Formula; Theory; Shortest bond from adsorbate C to surface Mo [Å]; Shortest bond from adsorbate H to surface Mo [Å]; Longest C-H bond length within the adsorbate [Å]; C-C bond length within the adsorbate [Å]
C2H5 on the (321) surface of molybdenum; rev-vdW-DF2; 2.25; 2.02; 1.17; 1.52